monoclinic MnSiB (P2<sub>1</sub>/m); r2SCAN; formation energy: -0.2 eV/atom
defect chalcopyrite ZnGa2Se4 (I-4); r2SCAN+rVV10; density: 5.20 g/cm³; energy above competing phases: -28 meV/atom; cohesive energy: 3.40 eV/atom [expt.: density 5.21 g/cm³ (defect chalcopyrite, structure assignment uncertain)]
cubic Zn<sub>2</sub>NiTi (F-43m), (110) surface, spin-paired calculation; r2SCAN; work function: 4.4 eV
perovskite strontium stannate (Pnma), (121) surface; r2SCAN+rVV10; surface energy: 1.6 J/m2
orthorhombic cesium tetrafluoroborate (CsBF<sub>4</sub>) (Pnma); r2SCAN; bulk modulus: 16 GPa
BaGa2SiS6 (P1); r2SCAN; magnetic moment: 0.0 μB/atom
monoclinic rubidium lanthanum tungstate (RbLaW<sub>2</sub>O<sub>8</sub>) (C2/m); r2SCAN; density: 6.77 g/cm³; energy above competing phases: -25 meV/atom; cohesive energy: 6.38 eV/atom
triclinic FeTe<sub>8</sub>S<sub>7</sub>O<sub>32</sub> (P1); r2SCAN; density: 4.11 g/cm³; energy above competing phases: 154 meV/atom; cohesive energy: 3.85 eV/atom